RPBE gives L1₂ Al$_3$Sc Σ3 (112)[1$\bar{1}$0] symmetric tilt grain boundary with Ti replacing Al (areal solute density 0.61 atoms/nm²) (remark: not checked against measurements) an E$_{seg}$ (best site, relative to the matching site in bulk Al$_3$Sc, negative if bound) of -1.10 eV.